crystal, symmetry, case, theory, result
BaAl2Cd2, I4/mmm, -, HSE06, bulk modulus 43 GPa
Sc3C2, P-3m1, at 10 GPa, HSE06, calculated band gap 0.00 eV